Relaxed structures from a DFT study of a Ge vacancy near the interface of pseudomorphic Ge on Si(001)

They can include metastable forms and reference structures, such as a clean host or a free molecule. Learned potentials proposed many of the starting structures, and made any amorphous part.

A periodic cell (Ge119Si120, charge -1, net moment 1 μB), relaxed in r2SCAN:
239
Lattice="12.174 0 0 0 12.174 0 0 0 33.8162" pbc="T T T"
Ge 7.912 0.61 0.721
Ge 11.563 1.829 0.715
Ge 3.041 3.048 0.722
Ge 6.695 4.266 0.721
Ge 10.347 5.481 0.724
Ge 1.824 6.697 0.723
Ge 5.477 7.916 0.726
Ge 9.13 9.135 0.723
Ge 0.606 10.351 0.724
Ge 4.258 11.566 0.721
Ge 12.169 0.008 2.184
Ge 3.646 1.219 2.182
Ge 7.306 2.439 2.182
Ge 10.958 3.65 2.183
Ge 2.429 4.871 2.19
Ge 6.085 6.089 2.19
Ge 9.736 7.308 2.187
Ge 1.217 8.524 2.187
Ge 4.869 9.744 2.19
Ge 8.524 10.961 2.19
Ge 1.816 0.623 3.642
Ge 5.476 1.829 3.631
Ge 9.137 3.036 3.642
Ge 0.603 4.26 3.65
Ge 4.255 5.484 3.647
Ge 7.913 6.697 3.647
Ge 11.564 7.916 3.644
Ge 3.04 9.136 3.647
Ge 6.698 10.349 3.647
Ge 10.349 11.572 3.65
Ge 6.091 0.013 5.094
Ge 9.738 1.217 5.12
Ge 1.215 2.442 5.121
Ge 4.862 3.646 5.094
Ge 8.529 4.861 5.096
Ge 12.16 6.088 5.107
Ge 3.653 7.313 5.11
Ge 7.301 8.52 5.11
Ge 10.967 9.744 5.107
Ge 2.425 10.972 5.096
Ge 6.702 4.233 6.537
Ge 4.251 11.6 6.538
Ge 7.907 0.6 6.576
Ge 11.563 1.829 6.588
Ge 3.046 3.06 6.577
Ge 10.337 5.479 6.577
Ge 1.815 6.703 6.562
Ge 5.477 7.917 6.577
Ge 9.139 9.13 6.563
Ge 0.616 10.354 6.577
Ge 3.649 1.23 8.035
Ge 7.304 2.43 8.034
Ge 10.963 3.667 8.048
Ge 2.453 4.9 8.034
Ge 6.108 6.049 7.989
Ge 9.73 7.311 8.038
Ge 1.224 8.522 8.038
Ge 4.845 9.784 7.989
Ge 8.5 10.934 8.033
Ge 12.163 12.166 8.048
Ge 1.828 0.59 9.503
Ge 5.477 1.831 9.507
Ge 9.124 3.069 9.503
Ge 0.639 4.278 9.501
Ge 4.289 5.535 9.493
Ge 7.873 6.741 9.491
Ge 11.564 7.917 9.501
Ge 3.08 9.092 9.492
Ge 6.665 10.298 9.493
Ge 10.314 11.555 9.501
Ge 4.918 3.7 10.944
Ge 8.548 4.929 10.947
Ge 2.404 10.905 10.946
Ge 6.035 12.135 10.943
Ge 9.712 1.225 10.952
Ge 1.242 2.435 10.951
Ge 0.161 6.147 10.963
Ge 4.133 7.466 10.988
Ge 6.821 8.368 10.987
Ge 10.792 9.686 10.962
Ge 7.853 0.651 12.402
Ge 11.563 1.83 12.398
Ge 3.1 3.008 12.402
Ge 10.426 5.54 12.394
Ge 2.108 6.767 12.378
Ge 8.845 9.066 12.378
Ge 0.527 10.294 12.394
Ge 4.281 11.352 12.448
Ge 6.671 4.483 12.451
Ge 5.954 6.526 13.743
Ge 4.997 9.31 13.742
Ge 3.686 1.117 13.832
Ge 7.268 2.542 13.831
Ge 10.97 3.679 13.844
Ge 12.157 12.155 13.844
Ge 2.518 4.873 13.856
Ge 9.682 7.324 13.858
Ge 1.268 8.509 13.858
Ge 8.437 10.96 13.855
Ge 1.83 0.592 15.294
Ge 5.477 1.829 15.301
Ge 9.123 3.066 15.294
Ge 0.64 4.283 15.285
Ge 4.348 5.517 15.301
Ge 7.838 6.686 15.3
Ge 11.563 7.916 15.276
Ge 3.113 9.145 15.3
Ge 6.607 10.315 15.3
Ge 10.313 11.55 15.285
Ge 9.727 1.22 16.746
Ge 1.226 2.439 16.746
Ge 4.875 3.663 16.764
Ge 8.505 4.881 16.767
Ge 12.165 6.094 16.757
Ge 3.63 7.299 16.779
Ge 7.323 8.534 16.779
Ge 10.962 9.74 16.757
Ge 2.449 10.952 16.768
Ge 6.078 12.169 16.764
Si 11.563 1.829 18.146
Si 7.909 0.607 18.163
Si 3.043 3.052 18.164
Si 6.695 4.253 18.18
Si 10.34 5.482 18.164
Si 1.811 6.699 18.178
Si 5.476 7.917 18.166
Si 9.142 9.135 18.178
Si 0.613 10.352 18.164
Si 4.258 11.58 18.18
Si 12.172 0.007 19.515
Si 3.648 1.23 19.53
Si 7.305 2.429 19.53
Si 10.955 3.652 19.515
Si 2.425 4.871 19.527
Si 6.084 6.091 19.525
Si 9.743 7.306 19.53
Si 1.209 8.527 19.53
Si 4.869 9.742 19.525
Si 8.528 10.963 19.527
Si 1.821 0.615 20.886
Si 5.476 1.83 20.891
Si 9.132 3.044 20.886
Si 0.602 4.258 20.888
Si 4.256 5.481 20.885
Si 7.912 6.697 20.886
Si 11.563 7.917 20.895
Si 3.041 9.136 20.886
Si 6.696 10.352 20.885
Si 10.351 11.575 20.888
Si 6.085 0.002 22.249
Si 4.867 3.657 22.249
Si 8.523 4.872 22.247
Si -0.001 6.087 22.25
Si 3.649 7.308 22.246
Si 7.304 8.525 22.246
Si 2.43 10.961 22.247
Si 9.74 1.223 22.253
Si 1.213 2.437 22.252
Si 10.954 9.746 22.25
Si 7.911 0.613 23.61
Si 11.564 1.829 23.615
Si 3.042 3.046 23.61
Si 6.695 4.265 23.608
Si 10.346 5.481 23.61
Si 1.825 6.697 23.61
Si 5.476 7.916 23.606
Si 9.128 9.136 23.61
Si 0.607 10.352 23.611
Si 4.258 11.568 23.608
Si 12.172 0.002 24.974
Si 3.651 1.22 24.971
Si 7.302 2.439 24.971
Si 10.955 3.656 24.974
Si 2.434 4.872 24.972
Si 6.086 6.091 24.969
Si 9.738 7.309 24.97
Si 1.215 8.524 24.97
Si 4.867 9.742 24.969
Si 8.519 10.96 24.972
Si 1.825 0.612 26.333
Si 5.476 1.829 26.332
Si 9.128 3.047 26.333
Si 0.608 4.264 26.333
Si 4.261 5.481 26.331
Si 7.911 6.7 26.331
Si 11.564 7.916 26.331
Si 3.042 9.133 26.331
Si 6.692 10.351 26.331
Si 10.345 11.568 26.333
Si 6.085 0.003 27.693
Si 9.737 1.22 27.694
Si 1.216 2.438 27.694
Si 4.868 3.656 27.693
Si 8.52 4.874 27.693
Si 12.172 6.091 27.694
Si 3.651 7.307 27.693
Si 7.302 8.525 27.693
Si 10.955 9.742 27.694
Si 2.433 10.959 27.693
Si 7.911 0.612 29.054
Si 11.563 1.829 29.054
Si 3.042 3.047 29.055
Si 6.694 4.265 29.054
Si 10.346 5.482 29.054
Si 1.825 6.699 29.054
Si 5.477 7.916 29.054
Si 9.128 9.133 29.053
Si 0.607 10.35 29.054
Si 4.259 11.567 29.054
Si 12.173 0.003 30.415
Si 3.651 1.22 30.415
Si 7.302 2.438 30.415
Si 10.954 3.655 30.415
Si 2.434 4.873 30.415
Si 6.086 6.09 30.416
Si 9.737 7.308 30.416
Si 1.216 8.524 30.416
Si 4.867 9.742 30.416
Si 8.519 10.959 30.415
Si 1.825 0.611 31.776
Si 5.476 1.829 31.778
Si 9.128 3.048 31.776
Si 0.607 4.264 31.776
Si 4.26 5.482 31.778
Si 7.912 6.7 31.778
Si 11.564 7.916 31.777
Si 3.041 9.132 31.778
Si 6.693 10.35 31.778
Si 10.346 11.568 31.776
Si 6.085 0.003 33.134
Si 9.736 1.22 33.13
Si 1.217 2.438 33.131
Si 4.868 3.655 33.135
Si 8.521 4.874 33.134
Si 12.172 6.09 33.134
Si 3.651 7.306 33.136
Si 7.302 8.526 33.136
Si 10.955 9.742 33.134
Si 2.432 10.958 33.134

A periodic cell (Ge119Si120, charge -3, net moment 1 μB), relaxed in r2SCAN:
239
Lattice="12.174 0 0 0 12.174 0 0 0 33.8162" pbc="T T T"
Ge 7.912 0.609 0.722
Ge 11.564 1.827 0.72
Ge 3.042 3.046 0.722
Ge 6.695 4.265 0.722
Ge 10.347 5.479 0.727
Ge 1.823 6.695 0.725
Ge 5.477 7.914 0.725
Ge 9.131 9.133 0.726
Ge 0.607 10.35 0.727
Ge 4.258 11.563 0.722
Ge 12.17 0.006 2.191
Ge 3.648 1.216 2.185
Ge 7.305 2.438 2.185
Ge 10.957 3.648 2.191
Ge 2.431 4.869 2.193
Ge 6.084 6.088 2.193
Ge 9.738 7.306 2.193
Ge 1.216 8.522 2.193
Ge 4.869 9.74 2.193
Ge 8.522 10.959 2.193
Ge 1.82 0.62 3.649
Ge 5.476 1.827 3.636
Ge 9.133 3.035 3.648
Ge 0.606 4.26 3.655
Ge 4.256 5.483 3.653
Ge 7.912 6.697 3.651
Ge 11.564 7.914 3.655
Ge 3.042 9.132 3.651
Ge 6.698 10.346 3.653
Ge 10.348 11.568 3.655
Ge 6.089 0.009 5.101
Ge 9.732 1.213 5.125
Ge 1.222 2.442 5.126
Ge 4.864 3.645 5.101
Ge 8.526 4.862 5.101
Ge 12.169 6.086 5.117
Ge 3.654 7.311 5.118
Ge 7.3 8.517 5.118
Ge 10.96 9.742 5.118
Ge 2.428 10.966 5.102
Ge 6.7 4.238 6.547
Ge 4.254 11.59 6.548
Ge 7.905 0.59 6.588
Ge 11.564 1.827 6.583
Ge 3.05 3.065 6.589
Ge 10.34 5.477 6.579
Ge 1.822 6.703 6.579
Ge 5.477 7.914 6.589
Ge 9.133 9.125 6.579
Ge 0.616 10.35 6.58
Ge 3.65 1.226 8.037
Ge 7.304 2.428 8.037
Ge 10.971 3.662 8.045
Ge 6.106 6.05 8.008
Ge 9.729 7.299 8.048
Ge 4.848 9.777 8.008
Ge 12.158 12.166 8.045
Ge 2.475 4.907 8.059
Ge 1.228 8.528 8.051
Ge 8.481 10.922 8.057
Ge 1.819 0.599 9.499
Ge 5.477 1.827 9.509
Ge 9.135 3.054 9.499
Ge 0.64 4.284 9.502
Ge 4.3 5.566 9.539
Ge 7.88 6.726 9.509
Ge 11.565 7.914 9.503
Ge 3.079 9.099 9.514
Ge 6.656 10.264 9.535
Ge 10.314 11.544 9.501
Ge 4.933 3.697 10.95
Ge 8.546 4.893 10.949
Ge 2.408 10.934 10.949
Ge 6.022 12.13 10.949
Ge 9.714 1.211 10.951
Ge 1.24 2.443 10.951
Ge 0.156 6.146 10.969
Ge 6.823 8.317 11.043
Ge 10.799 9.682 10.969
Ge 4.139 7.511 11.052
Ge 7.866 0.6 12.4
Ge 11.565 1.826 12.395
Ge 3.089 3.054 12.399
Ge 10.423 5.523 12.391
Ge 2.091 6.789 12.387
Ge 8.864 9.039 12.386
Ge 0.532 10.303 12.392
Ge 6.701 4.404 12.478
Ge 4.254 11.424 12.478
Ge 6.002 6.502 13.621
Ge 4.949 9.326 13.625
Ge 3.665 1.18 13.827
Ge 7.291 2.473 13.827
Ge 10.977 3.671 13.845
Ge 12.152 12.155 13.845
Ge 2.522 4.906 13.857
Ge 9.686 7.297 13.866
Ge 1.267 8.529 13.867
Ge 8.434 10.921 13.856
Ge 1.826 0.603 15.293
Ge 5.478 1.826 15.303
Ge 9.13 3.049 15.294
Ge 0.649 4.286 15.283
Ge 4.4 5.537 15.252
Ge 7.817 6.642 15.274
Ge 11.563 7.914 15.274
Ge 3.136 9.183 15.277
Ge 6.556 10.29 15.251
Ge 10.307 11.54 15.283
Ge 9.731 1.209 16.748
Ge 1.225 2.443 16.747
Ge 4.88 3.681 16.742
Ge 3.65 7.309 16.735
Ge 7.305 8.516 16.734
Ge 6.076 12.146 16.741
Ge 8.515 4.873 16.763
Ge 12.171 6.094 16.754
Ge 10.958 9.732 16.755
Ge 2.439 10.954 16.763
Si 11.565 1.826 18.148
Si 5.478 7.913 18.15
Si 7.9 0.599 18.151
Si 3.056 3.054 18.151
Si 6.698 4.25 18.171
Si 10.346 5.475 18.16
Si 1.833 6.701 18.151
Si 9.121 9.126 18.151
Si 0.609 10.352 18.161
Si 4.258 11.577 18.17
Si 12.171 0.003 19.514
Si 3.652 1.228 19.52
Si 7.304 2.424 19.52
Si 10.958 3.649 19.514
Si 2.432 4.872 19.511
Si 6.087 6.089 19.513
Si 9.738 7.304 19.513
Si 1.217 8.521 19.514
Si 4.869 9.737 19.512
Si 8.523 10.954 19.512
Si 1.825 0.612 20.878
Si 5.478 1.826 20.885
Si 9.131 3.04 20.878
Si 0.611 4.257 20.878
Si 4.261 5.479 20.875
Si 7.912 6.694 20.877
Si 11.565 7.913 20.876
Si 3.044 9.131 20.877
Si 6.695 10.348 20.876
Si 10.345 11.569 20.878
Si 9.738 1.218 22.244
Si 1.218 2.434 22.244
Si 4.869 3.655 22.242
Si 8.523 4.869 22.239
Si -0.001 6.086 22.238
Si 3.651 7.304 22.239
Si 7.304 8.522 22.239
Si 10.956 9.741 22.238
Si 2.433 10.957 22.239
Si 6.086 12.171 22.243
Si 7.911 0.61 23.605
Si 11.565 1.826 23.605
Si 3.044 3.043 23.604
Si 6.696 4.262 23.602
Si 10.348 5.478 23.601
Si 1.825 6.695 23.601
Si 5.478 7.913 23.601
Si 9.13 9.132 23.601
Si 0.608 10.348 23.601
Si 4.259 11.564 23.602
Si -0.001 -0.001 24.965
Si 3.652 1.217 24.966
Si 7.303 2.436 24.965
Si 10.956 3.653 24.965
Si 2.434 4.87 24.965
Si 6.087 6.088 24.964
Si 9.739 7.305 24.962
Si 1.216 8.521 24.963
Si 4.868 9.738 24.964
Si 8.521 10.956 24.965
Si 1.826 0.609 26.328
Si 5.478 1.827 26.329
Si 9.129 3.044 26.328
Si 0.608 4.261 26.328
Si 4.261 5.479 26.327
Si 7.913 6.697 26.326
Si 11.565 7.914 26.326
Si 3.042 9.13 26.327
Si 6.695 10.348 26.326
Si 10.347 11.565 26.328
Si 6.086 0 27.69
Si 9.738 1.218 27.689
Si 1.216 2.435 27.689
Si 4.868 3.653 27.69
Si 8.521 4.871 27.689
Si 12.173 6.087 27.689
Si 3.651 7.304 27.689
Si 7.304 8.522 27.689
Si 10.956 9.739 27.689
Si 2.434 10.956 27.689
Si 7.912 0.609 29.051
Si 11.564 1.827 29.05
Si 3.042 3.044 29.051
Si 6.694 4.262 29.051
Si 10.347 5.48 29.051
Si 1.825 6.696 29.05
Si 5.477 7.914 29.051
Si 9.13 9.131 29.051
Si 0.608 10.348 29.051
Si 4.26 11.565 29.051
Si -0.001 0 30.413
Si 3.651 1.218 30.413
Si 7.303 2.436 30.413
Si 10.955 3.653 30.413
Si 2.433 4.87 30.414
Si 6.086 6.088 30.415
Si 9.738 7.306 30.414
Si 1.216 8.521 30.414
Si 4.868 9.739 30.415
Si 8.521 10.957 30.414
Si 1.825 0.609 31.777
Si 5.477 1.827 31.777
Si 9.128 3.045 31.777
Si 0.607 4.262 31.777
Si 4.259 5.48 31.778
Si 7.913 6.698 31.778
Si 11.564 7.914 31.779
Si 3.041 9.13 31.778
Si 6.694 10.348 31.778
Si 10.347 11.566 31.777
Si 6.085 0 33.134
Si 9.737 1.218 33.132
Si 1.217 2.435 33.132
Si 4.869 3.653 33.133
Si 8.521 4.872 33.134
Si 12.172 6.087 33.135
Si 3.65 7.304 33.136
Si 7.304 8.523 33.136
Si 10.956 9.741 33.135
Si 2.432 10.955 33.134

A periodic cell (Ge119Si120, charge -2, net moment 2 μB), relaxed in r2SCAN:
239
Lattice="12.174 0 0 0 12.174 0 0 0 33.8162" pbc="T T T"
Ge 7.911 0.609 0.72
Ge 11.564 1.827 0.716
Ge 3.044 3.044 0.719
Ge 6.696 4.264 0.722
Ge 10.347 5.479 0.722
Ge 1.824 6.695 0.724
Ge 5.477 7.914 0.724
Ge 9.131 9.133 0.724
Ge 0.608 10.348 0.721
Ge 4.258 11.563 0.722
Ge 12.171 0.004 2.183
Ge 3.648 1.216 2.184
Ge 7.307 2.438 2.184
Ge 10.958 3.649 2.184
Ge 2.433 4.868 2.189
Ge 6.084 6.087 2.191
Ge 9.738 7.305 2.188
Ge 1.217 8.523 2.188
Ge 4.871 9.74 2.19
Ge 8.522 10.96 2.19
Ge 1.817 0.617 3.644
Ge 5.477 1.827 3.634
Ge 9.138 3.036 3.643
Ge 0.607 4.258 3.647
Ge 4.256 5.481 3.65
Ge 7.913 6.695 3.647
Ge 11.565 7.914 3.646
Ge 3.042 9.133 3.647
Ge 6.699 10.346 3.649
Ge 10.35 11.569 3.648
Ge 6.09 0.008 5.098
Ge 9.74 1.216 5.118
Ge 1.216 2.438 5.119
Ge 4.865 3.645 5.099
Ge 8.527 4.859 5.098
Ge 12.167 6.083 5.105
Ge 3.652 7.31 5.113
Ge 7.303 8.517 5.112
Ge 10.965 9.744 5.107
Ge 2.429 10.967 5.099
Ge 6.7 4.239 6.546
Ge 4.256 11.587 6.546
Ge 7.911 0.598 6.576
Ge 11.565 1.826 6.586
Ge 3.045 3.055 6.578
Ge 10.343 5.477 6.571
Ge 1.816 6.699 6.566
Ge 5.479 7.913 6.579
Ge 9.141 9.128 6.565
Ge 0.616 10.349 6.575
Ge 3.652 1.223 8.034
Ge 7.304 2.428 8.034
Ge 10.962 3.663 8.045
Ge 2.457 4.894 8.037
Ge 6.106 6.055 8.003
Ge 9.735 7.304 8.034
Ge 1.227 8.522 8.04
Ge 4.851 9.771 8.004
Ge 8.502 10.934 8.036
Ge 12.168 12.164 8.045
Ge 1.834 0.584 9.502
Ge 5.478 1.826 9.507
Ge 9.123 3.068 9.501
Ge 0.635 4.275 9.498
Ge 4.28 5.545 9.502
Ge 7.881 6.753 9.491
Ge 11.565 7.914 9.498
Ge 3.084 9.067 9.499
Ge 6.679 10.285 9.499
Ge 10.322 11.553 9.498
Ge 9.715 1.223 10.947
Ge 1.24 2.429 10.947
Ge 4.91 3.697 10.94
Ge 8.537 4.928 10.939
Ge 2.418 10.896 10.94
Ge 6.046 12.129 10.94
Ge 0.139 6.136 10.965
Ge 4.122 7.456 11.031
Ge 6.848 8.367 11.014
Ge 10.816 9.691 10.965
Ge 7.859 0.65 12.4
Ge 11.565 1.826 12.394
Ge 3.096 3.005 12.399
Ge 6.664 4.48 12.441
Ge 10.409 5.532 12.388
Ge 2.077 6.755 12.37
Ge 8.875 9.074 12.366
Ge 0.546 10.293 12.391
Ge 4.291 11.348 12.44
Ge 5.947 6.529 13.727
Ge 4.999 9.305 13.735
Ge 3.688 1.111 13.825
Ge 7.267 2.543 13.826
Ge 10.967 3.675 13.84
Ge 12.161 12.151 13.841
Ge 2.507 4.869 13.852
Ge 9.686 7.324 13.853
Ge 1.263 8.5 13.858
Ge 8.449 10.957 13.851
Ge 1.833 0.59 15.289
Ge 5.478 1.827 15.295
Ge 9.122 3.063 15.29
Ge 0.637 4.277 15.282
Ge 4.343 5.518 15.289
Ge 7.835 6.687 15.286
Ge 11.56 7.915 15.276
Ge 3.114 9.136 15.291
Ge 6.612 10.311 15.288
Ge 10.319 11.549 15.284
Ge 9.728 1.218 16.743
Ge 1.226 2.435 16.743
Ge 4.874 3.664 16.755
Ge 8.503 4.883 16.759
Ge 12.165 6.09 16.753
Ge 3.63 7.294 16.774
Ge 7.324 8.532 16.771
Ge 10.961 9.737 16.757
Ge 2.45 10.945 16.759
Ge 6.081 12.164 16.755
Si 11.564 1.826 18.144
Si 7.91 0.604 18.159
Si 3.045 3.05 18.158
Si 6.695 4.251 18.173
Si 10.339 5.479 18.158
Si 1.81 6.696 18.175
Si 5.478 7.913 18.158
Si 9.14 9.134 18.175
Si 0.616 10.348 18.16
Si 4.26 11.575 18.172
Si -0.001 0.003 19.511
Si 3.65 1.226 19.523
Si 7.305 2.427 19.524
Si 10.954 3.65 19.512
Si 2.425 4.867 19.522
Si 6.084 6.088 19.519
Si 9.743 7.303 19.525
Si 1.211 8.524 19.527
Si 4.87 9.738 19.518
Si 8.528 10.96 19.524
Si 1.822 0.612 20.88
Si 5.477 1.827 20.887
Si 9.132 3.041 20.882
Si 0.603 4.255 20.884
Si 4.257 5.478 20.88
Si 7.912 6.694 20.882
Si 11.563 7.914 20.891
Si 3.043 9.132 20.882
Si 6.696 10.35 20.881
Si 10.352 11.572 20.885
Si 6.086 -0.001 22.246
Si 9.741 1.22 22.248
Si 1.214 2.433 22.248
Si 4.868 3.654 22.245
Si 8.523 4.869 22.243
Si 0 6.084 22.245
Si 3.65 7.304 22.243
Si 7.304 8.522 22.242
Si 10.955 9.742 22.247
Si 2.431 10.958 22.242
Si 7.912 0.61 23.606
Si 11.564 1.826 23.611
Si 3.042 3.044 23.606
Si 6.695 4.262 23.605
Si 10.347 5.478 23.606
Si 1.825 6.695 23.606
Si 5.477 7.914 23.603
Si 9.128 9.133 23.606
Si 0.608 10.349 23.607
Si 4.258 11.566 23.605
Si -0.001 -0.001 24.97
Si 3.651 1.217 24.968
Si 7.303 2.436 24.967
Si 10.955 3.653 24.97
Si 2.434 4.869 24.968
Si 6.087 6.088 24.966
Si 9.738 7.306 24.966
Si 1.216 8.521 24.967
Si 4.867 9.739 24.965
Si 8.519 10.958 24.968
Si 1.825 0.609 26.33
Si 5.477 1.827 26.329
Si 9.128 3.044 26.33
Si 0.608 4.262 26.33
Si 4.261 5.479 26.328
Si 7.913 6.697 26.328
Si 11.564 7.914 26.329
Si 3.042 9.13 26.329
Si 6.693 10.349 26.328
Si 10.346 11.566 26.33
Si 6.086 0 27.691
Si 9.738 1.218 27.691
Si 1.216 2.435 27.691
Si 4.868 3.653 27.691
Si 8.52 4.871 27.691
Si -0.001 6.088 27.691
Si 3.651 7.305 27.69
Si 7.303 8.523 27.69
Si 10.955 9.739 27.691
Si 2.434 10.956 27.691
Si 7.912 0.609 29.052
Si 11.564 1.827 29.051
Si 3.042 3.045 29.052
Si 6.694 4.262 29.052
Si 10.347 5.479 29.051
Si 1.825 6.697 29.052
Si 5.477 7.914 29.051
Si 9.129 9.131 29.052
Si 0.607 10.348 29.051
Si 4.26 11.565 29.052
Si 12.173 0.001 30.413
Si 3.651 1.218 30.413
Si 7.303 2.436 30.413
Si 10.955 3.653 30.413
Si 2.434 4.871 30.414
Si 6.086 6.088 30.414
Si 9.738 7.306 30.414
Si 1.216 8.522 30.414
Si 4.868 9.739 30.414
Si 8.52 10.957 30.414
Si 1.826 0.609 31.776
Si 5.477 1.827 31.776
Si 9.128 3.045 31.776
Si 0.608 4.262 31.776
Si 4.26 5.48 31.777
Si 7.912 6.698 31.776
Si 11.564 7.914 31.777
Si 3.042 9.13 31.776
Si 6.694 10.348 31.778
Si 10.347 11.566 31.776
Si 6.084 0.001 33.133
Si 9.737 1.219 33.13
Si 1.218 2.435 33.13
Si 4.87 3.653 33.133
Si 8.521 4.872 33.132
Si -0.001 6.088 33.133
Si 3.65 7.305 33.135
Si 7.304 8.523 33.135
Si 10.955 9.74 33.133
Si 2.433 10.955 33.131
